{"compound": "single Hf adatom at a close-packed step of Ag(100)", "method": "r2SCAN+rVV10", "remark": "this method missed its lab check on metal adatoms; the adatom is metastable, as it's lower once it enters or rearranges the surface", "E_ads(step foot) relative to the gas-phase atom (negative = exothermic) [eV]": -4.200}